Calculated properties

orthorhombic cesium lead tribromide, -1.6% [010] uniaxial strain / WC / calculated minimum direct energy gap: 2.979 eV
Ti7Cr in Cmmm / DFT-HSE06 / density of states within about 0.2 eV of the Fermi energy: 0.834 states/eV per atom
Cs2KRbAu4Se4 in Imm2 / DFT-r2SCAN / calculated E_g: 2.06 eV
trigonal La3Sb2Se in No. 164 / PET-OMat-S (machine-learned potential) / G_VRH: 28.73 GPa / Young's modulus E in the Hill approximation: 73.53 GPa / elastic constant C11: 92.99 GPa / elastic constant C12: 31.12 GPa / elastic constant C13: 43.96 GPa / elastic constant C33: 76.46 GPa